First-principles data

With HSE, we obtain for P$_{\mathrm{Be}}$ in wurtzite BeO (P6$_{3}$mc) a d$_{min}$(P–O), q = +3 of 1.54 angstrom, an off-center displacement of P (charge state +3) of 0.01 angstrom, a d$_{min}$(P–O), q = +1 of 1.65 angstrom, an off-center displacement of P (charge state +1) of 0.12 angstrom, a d$_{min}$(P–O), q = 0 of 1.71 angstrom and an off-center displacement of P (charge state 0) of 0.41 angstrom. Calculations on the reaction GeH4 → GeH3* + H* on bare Si$_{0.5}$Ge$_{0.5}$(100) in the p(2×2) buckled-dimer reconstruction (1.22 nm² of surface per supercell) with r2SCAN+rVV10 (remark: this method missed its lab check on barriers; a lower path may exist; one random arrangement of the alloy) yield a transition-state energy relative to the adsorbed state of 0.45 eV and a saddle-point energy relative to the isolated reactants of -0.04 eV. With r2SCAN-D4//ωB97X-D3(BJ), we obtain for the electron-attachment-induced cleavage of vapor-phase RuF2(NH2) into neutral RuF(NH2) and the atomic fluorine anion (remark: not checked against measurements; a ground state's spin is unsure) a thermodynamic energy threshold E$_{thr}$ at 0 K of 0.84 eV. Calculations on the gas-phase dissociation SiCl2(OiPr)⁺ → SiCl(OiPr) + Cl⁺ with ωB97M-V//ωB97X-D3(BJ) (remark: not checked against measurements) yield a dissociation energy (T = 0 K) of 8.61 eV. Calculations on a single Pt adatom on bare θ-TaN(0001), ending in Ta with rev-vdW-DF2 yield a shortest adatom–Ta bond length at the global-minimum site of 2.58 angstrom, a height above the topmost atom of the clean surface at the most stable adsorption site of 1.93 angstrom, a Bader charge at the lowest-energy site of -0.91 e and an unsigned Hirshfeld spin moment of the adatom in its ground-state adsorption site of 0.00 Bohr magnetons. With rev-vdW-DF2, we obtain for N(CH$_{3}$)$_{2}$ ligand loss from adsorbed Al(N(CH$_{3}$)$_{2}$)(acac) giving surface-bound Al(acac) and N(CH$_{3}$)$_{2}$ species on NiAl(110) (Al/Ni-terminated) (acac: acetylacetonate) (remark: this method missed its lab check) a reaction barrier measured from the adsorbed reactant of 1.20 eV. With HSE, we obtain for La,Sc-codoped polar orthorhombic (Pca2_1) HfO$_{2}$ with La on 3.12% and Sc on 3.12% of the cation sites and compensating vacancies on 1.56% of the O sites (σ = 0, single SQS configuration, Hf$_{30}$LaScO$_{63}$) (remark: not checked against measurements) an a of 5.255 angstrom, a b-axis lattice parameter of 5.042 angstrom and a unit-cell parameter c of 5.085 angstrom. With HSE06 on r2SCAN geometries, we obtain for an O vacancy (charge +1) in a-InGaZnO (In:Ga:Zn = 3:1:1) (remark: not checked against measurements; a learned potential made the glass; such forms are almost never the stable ones; most sites may ionize in a larger cell; some sites aren't minima in HSE06) a standard deviation of the full EPR spectrum due to In, Ga and H hyperfine coupling, averaged over 19 sites of 259.5 mT, a square root of the second central moment of the full In, Ga and H EPR hyperfine pattern, minimum over 19 sites of 83.7 mT, a largest overall EPR linewidth (standard deviation) from In, Ga and H hyperfine interactions across 19 sites of 682.1 mT and a standard deviation (1σ) across 19 sites of the overall rms ESR linewidth from In, Ga and H hyperfine coupling of 138.7 mT. Calculations on an O atom (bonded to 2 Ga and 1 Zn; 3.03 Å from the defect) at an O vacancy holding one H (charge +1; as H on metal; the missing O was bonded to 1 In and 2 Ga; nearest metals Ga at 2.0 Å, In at 2.0 Å, Ga at 2.4 Å, Ga at 3.5 Å and Zn at 3.5 Å) in a-InGaZnO (In:Ga:Zn = 2:3:1) with HSE06 on r2SCAN geometries (remark: such values missed their lab check; a learned potential made the glass) yield a ¹⁷O NMR quadrupolar coupling parameter C_Q of 5.56 MHz. Calculations on Sb_6 on single-layer WS$_{2}$ (energetically preferred 3D or upright adsorption geometry) with r2SCAN+rVV10 yield a shortest Sb-Sb internuclear distance in the cluster of 2.85 angstrom, a d$_{min}$(S_surf) of 3.63 angstrom, a total Bader charge of the cluster of 0.13 e, a Hirshfeld-partitioned net spin moment on the supported cluster of 0.0 Bohr magnetons and a binding energy of the cluster to the surface, relative to the free cluster in the same frozen geometry (positive if bound) of 0.84 eV. With r2SCAN+rVV10, we obtain for Hf(OiPr)4 adsorbed on Ru(0001), with a full layer of H in fcc hollows (undissociated, 0.63 molecules/nm²) a deformation energy of the substrate of 0.02 eV, a molecular deformation energy on adsorption of 0.08 eV, an interaction energy of the deformed adsorbate and surface of -1.35 eV and a non-local dispersion part of the adsorption energy of -1.05 eV. Calculations on the Mg + Cl system (two neutral atoms in free space) (lowest-energy state found, zero impact parameter, as a function of c.m. collision energy) with scalar-relativistic PBE0 (remark: not checked against measurements) yield a classical turning point at 1000 eV of 0.3991 angstrom and a classical turning point at 3000 eV of 0.2416 angstrom. Calculations on an O vacancy with added 2 H near the interface of nitrided SiO2 on the polar faces of 4H-SiC (0.9 Å into the amorphous SiO2 from interface 1, the Si face, (0001), of 4H-SiC against nitrided SiO2) with HISS (remark: one site in one model; not checked against measurements) yield a passivation energy gain relative to 2 free H atoms (positive = bound), for charge +2 both with and without the added atoms of 6.66 eV, a passivation energy gain relative to 2 free H atoms (positive = bound), for charge +1 both with and without the added atoms of 5.63 eV, a passivation energy gain relative to 2 free H atoms (positive = bound), for charge 0 both with and without the added atoms of 5.90 eV, a binding energy (positive if bound) relative to 2 free H atoms (Fermi level at the VBM of 4H-SiC) of 6.66 eV, a binding energy (positive if bound) relative to 2 free H atoms (Fermi level at mid-gap of 4H-SiC) of 5.90 eV and a binding energy (positive if bound) relative to 2 free H atoms (Fermi level at the CBM of 4H-SiC) of 5.90 eV. Calculations on one Cl2 molecule in amorphous SiO$_{2}$ (densified) (bottleneck of one cell, ring = 9 Si + 9 O, d(bottleneck center–nearest atom) = 1.81 Å in the unperturbed host, guest–host d$_{min}$ = 2.54 Å for Cl···O) with r2SCAN+rVV10 (remark: not checked against measurements; the glass is a bond-switching model; for the intact gas, which may also react with the glass) yield a permeation activation energy E$_{P}$ (maximum along the most favorable pathway through the glass, measured from the free gas) of 3.25 eV, an energy barrier for diffusion along the easiest path through the glass (highest point minus lowest-energy site) of 3.02 eV and a zero-point energy correction to the permeation barrier of 0.05 eV. With r2SCAN+rVV10, we obtain for a shorted capacitor of polar (Pca21) Hf0.5Zr0.5O2 (001) between Mo(110) electrodes (10 cation planes thick, ordered alloy, bcc Mo strained to fit the film, abrupt single-domain model, polarization counted from cubic fluorite, at the interface that the polarization points away from) (remark: not checked against measurements) an areal density of Zr(film)–Mo(electrode) contacts of 13.9 per nm², a smallest interatomic separation between film-side Zr and electrode-side Mo of 2.93 angstrom and an average Zr–Mo contact length (Zr in the film, Mo in the electrode) of 3.41 angstrom. With r2SCAN with HSE06 band edges + a hydrogenic model with r2SCAN's band mass, we obtain for Cl$_{\mathrm{O}}$ in rutile SnO$_{2}$ (P4$_{2}$/mnm) (remark: the host's gap may be too narrow; this method missed its lab check) an ε(1+/0) − E$_{v}$ of 2.83 eV and an E$_{c}$ − ε(1+/0) of 0.02 eV. In the lab, SnO2 (rutile, P42/mnm) shows a defect level below the conduction band of 0.12 eV (for Cl, donor). With r2SCAN+rVV10, we obtain for a C atom (in CH3; bonded to 3 H, and to Si of the surface) of reacted AlMe2Cl (split into CH3AlClF (with F from the slab, on F) and CH3 (on Si)) on silicon (100) surface in the 2×1 reconstruction with one fluorine atom bonded to each dimer atom (surface coverage 0.85 nm⁻²) (remark: other products may be lower) a d_C-H of 1.09 angstrom, a carbon–silicon bond distance to the surface of 1.88 angstrom and a vertical position with respect to the top non-H surface atom prior to adsorption of 0.3 angstrom. Calculations on Mg-substituted tetragonal WSi$_{2}$(112) (Si-terminated, one Si → Mg, site depth 0.5 Å) with BEEF-vdW on rescaled rev-vdW-DF2 geometries (remark: the same calculation in rev-vdW-DF2 missed its lab check on pure metals) yield a substitutional energy of Mg at the Si site (μ_Mg and μ_Si from the pure solids) of -0.07 eV and an energy of the impurity at this site relative to the same kind of site 4.4 Å deep (negative means more stable here) of -1.60 eV. With optB88-vdW//rev-vdW-DF2, we obtain for an adlayer of CH3O on Rh(211) (1.07 nm² cell) (remark: the surface itself rearranges; lies above a mixture of thinner and denser layers in rev-vdW-DF2) an average formation energy ΔE$_{form}$ per adsorbed species at 11.2 adsorbates/nm², with gaseous CH$_{4}$, H$_{2}$O and H$_{2}$ as references of 1.28 eV. With GGA-PBEsol, we obtain for P42/nmc Hf$_{0.5}$Zr$_{0.5}$O$_{2}$ containing 6.25 cation% Ga, 6.25 cation% Sc and compensating vacancies on 3.12% of O sites (σ = 0, single SQS configuration, Hf$_{14}$Zr$_{14}$Ga$_{2}$Sc$_{2}$O$_{62}$) (remark: the same calculation in r2SCAN+rVV10 missed its lab check; a more distorted form of the stress-free polar phase is lower) a total energy difference with respect to the polar Pca2_1 polymorph of -21.0 meV per formula unit. Calculations on Si–O bond scission by OH⁻(aq) in the As-doped oxide cluster model Si(OH)$_{3}$-OAs(OH)$_{2}$ (associative pathway, 3 additional explicit waters, etchant concentration 1 mol/L) with r2SCAN-D4/SMD//B3LYP-D4 (remark: this method missed its lab check) yield an effective activation Gibbs energy at 25 °C (maximum rise above the lowest preceding minimum, reactants included) of 42.3 kJ/mol and a log10 of the reaction rate per bond in 1/s from the Eyring equation at 25 °C with 1 M etchant of 5.4. Calculations on a-InGaZnO (In:Ga:Zn = 1:1:2) (defectless) with r2SCAN with semicore states (remark: such values missed their lab check; a learned potential made the glass) yield an ensemble average of the mean ¹⁷O C_Q magnitude over 6 quenched structures of 3.51 MHz, a lowest per-sample mean magnitude of the ¹⁷O nuclear quadrupole coupling constant C_Q across 6 quenched samples of 3.29 MHz, a mean ¹⁷O QCC magnitude (C_Q, highest of 6 quenched configurations) of 3.67 MHz, a scatter (1σ) of the mean size of the quadrupole coupling C_Q of ¹⁷O (over 6 quenched samples) of 0.12 MHz, a mean size of the quadrupole coupling C_Q of ⁶⁷Zn (mean over 6 quenched samples) of 22.9 MHz and a mean size of the quadrupole coupling C_Q of ⁶⁷Zn (lowest of 6 quenched samples) of 20.7 MHz. Calculations on the Zn-C pair (Zn on Cu's site and interstitial C) in Cu (Fm-3m) (108-site supercell, 4.02 Å apart, sharing 1 host neighbour, C beside 6 Cu) with r²SCAN yield a change in relaxation volume upon pair formation of -0.1 Å3, a maximum displacement d$_{max}$ of the host atoms of 0.12 angstrom, a partial charge on zinc from Bader analysis of 0.27 e, a shortest Zn-Cu interatomic distance of 2.49 angstrom, a Zn off-site displacement of 0.03 angstrom and a partial charge on carbon from Bader analysis of -0.94 e. Calculations on interstitial N in 4H-SiC (P63mc) (4H polytype, charge +1, C1 but nearly Cs symmetry, local vibrational mode: the 2nd highest of 3, mostly of atoms other than the defect's N) with HSE06 at r2SCAN's lattice (remark: may lie within the host's longitudinal optical band) yield a harmonic wavenumber ν̃ of 997 1/cm. Calculations on an adlayer of acac on Si-terminated CoSi2(111) (1.12 nm² cell, acac: acetylacetonate) with rev-vdW-DF2 (remark: the surface itself rearranges; the thin slab's top layer has slid) yield an electron work function at a surface coverage of 4.5 nm⁻² of 3.26 eV, a q$_{Bader}$ per adsorbate (average, 4.5 nm⁻²) of -1.01 e, an electron work function at a surface coverage of 5.4 nm⁻² of 3.54 eV and a q$_{Bader}$ per adsorbate (average, 5.4 nm⁻²) of -0.94 e. With RPBE, we obtain for a 5-atom Rh cluster on bare TaC(100) (lowest form found, unreacted with the surface) (remark: the same calculation in r2SCAN+rVV10 missed its lab check; a larger cell may hold a lower, longer shape) a cluster binding energy per atom vs. separated adatoms on the surface (positive = bound) of 0.36 eV, a dissociation energy for loss of one atom as an isolated adatom of 0.46 eV, a formation energy per atom relative to the bulk metal of 0.39 eV, a binding energy per atom relative to free atoms (positive = bound) of 4.59 eV and an E$_{frag}$ (3 + 2 atoms, fragments adsorbed) of 0.39 eV. Calculations on CO2 adsorbed on amorphous Si3N4 with 4.3 NH2 and 4.3 NH per nm² (coverage 0.86 per nm², intact) with r2SCAN+rVV10 (remark: one small patch, and a learned potential made the glass; the surface is metastable, as it has a lower form; at best metastable, as a reacted form is lower in r2SCAN+rVV10) yield a smallest H-acceptor separation among surface-donated N-H···O hydrogen bonds of 2.27 angstrom and a largest change in d(C–O) from the free to the adsorbed molecule of 0.004 angstrom. Calculations on Pca2₁ ZrO$_{2}$ with 6.25% Ge on the cation sites (uniform cation-plane-crossing switching path through Pbcm (oxygen crosses), (001) film, ε$_{biax}$ = -1%, one quasirandom Zr$_{30}$Ge$_{2}$O$_{64}$ cell) with HSE06 on r2SCAN+rVV10 geometries yield a calculated band gap E$_{g}$ (at the transition state) of 5.2 eV. With PBEsol ΔSCF on r2SCAN geometries, we obtain for Ca$_{\mathrm{Zr}}$ in baddeleyite (ZrO$_{2}$) (charge -2, atom: Zr with 7 O at 1.96 to 2.32 Å, 3.9 Å from the defect) (remark: such values missed their lab check, which had only other elements) a Zr 3d binding energy shift with respect to the pristine bulk of -0.49 eV. Calculations on N(CH$_{3}$)$_{3}$* → CH$_{3}$N(CH$_{2}$)CH$_{3}$* + H* on Co(0001) with r2SCAN+rVV10//rev-vdW-DF2 (remark: not checked against measurements) yield a reaction energy for separately adsorbed reactants and products of -0.14 eV. Calculations on a free-standing HfO$_{2}$ slab (parent phase: polar orthorhombic Pca21, orientation: (001), cation layers: 2) (polar c axis, bare surfaces, positive and negative faces defined by the polarization before relaxation) with LDA on r2SCAN+rVV10 geometries (remark: not checked against measurements) yield an E(parent bulk) − E(monoclinic P21/c bulk) of 48.6 meV per cation. Calculations on loss of hydrogen to the surface, cyclo[CH(CH$_{2}$CH$_{3}$)CH$_{2}$CH$_{2}$CH$_{2}$CH$_{2}$]* → cyclo[C(CH$_{2}$CH$_{3}$)CH$_{2}$CH$_{2}$CH$_{2}$CH$_{2}$]* + H*, on Ru/Si-terminated CsCl-type RuSi(110) with rev-vdW-DF2 yield a d(C–H) at the transition state for the bond being cleaved of 1.85 angstrom, a ν‡ (magnitude of the imaginary frequency, fixed slab) of 423 1/cm, a Q$_{ads}$^TS (Bader, net) of -0.23 e and a change in forward activation energy on including zero-point energy of -0.15 eV.